Simulation summary

formula, symmetry, system, method, remark, result
tetragonal SrPd₂P₄, #139, -, r2SCAN meta-GGA, -, cell length a 6.925 angstrom; unit-cell parameter c 5.661 angstrom; density ρ 5.192 g/cm³; mean nearest-neighbor separation 2.387 angstrom; separation of the closest pair of atoms 2.177 angstrom
rhombohedral TaTiSi₂, #166, -, r2SCAN meta-GGA, -, cell length a 3.604 angstrom; unit-cell parameter c 17.77 angstrom; density ρ 7.103 g/cm³; mean nearest-neighbor separation 2.546 angstrom; separation of the closest pair of atoms 2.538 angstrom
rhombohedral Mo₃Se₄, #148, "cadmium incorporated on the molybdenum sublattice, 1 in 12", r2SCAN meta-GGA, -, "cell length a 9.860 angstrom; unit-cell parameter c 11.24 angstrom; ⟨dNN⟩ (dopant site, 9-fold coordination) 2.879 angstrom"
orthorhombic YbMgSi, #62, "cadmium incorporated on the magnesium sublattice, 1 in 8", r2SCAN meta-GGA, doubtful, cell length a 7.237 angstrom; unit-cell parameter b 4.332 angstrom; unit-cell parameter c 8.316 angstrom
tetragonal La₂O, #123, -, r2SCAN meta-GGA, -, cell length a 3.682 angstrom; unit-cell parameter c 5.108 angstrom
monoclinic KTlTe₅, #8, "calcium incorporated on the potassium sublattice, 1 in 4", r2SCAN meta-GGA, -, "cell length a 10.93 angstrom; unit-cell parameter b 8.938 angstrom; unit-cell parameter c 5.732 angstrom; ⟨dNN⟩ (dopant site, 9-fold coordination) 3.540 angstrom; ΔV/V (per-atom volumes) -2.183 %"
monoclinic Ta₃RuSe₈, #8, "bismuth incorporated on the selenium sublattice (site 3 of 4), 1 in 16", r2SCAN+rVV10, -, "cell length a 6.733 angstrom; unit-cell parameter b 26.62 angstrom; unit-cell parameter c 3.443 angstrom; ⟨dNN⟩ (dopant site, 3-fold coordination) 2.987 angstrom; ΔV/V (per-atom volumes) 2.748 %"
orthorhombic LaTa₂N₄, #63, "yttrium incorporated on the lanthanum sublattice, 1 in 6", r2SCAN meta-GGA, -, "cell length a 3.183 angstrom; unit-cell parameter b 10.29 angstrom; unit-cell parameter c 10.53 angstrom; ⟨dNN⟩ (dopant site, 6-fold coordination) 2.447 angstrom; ΔV/V (per-atom volumes) -0.923 %"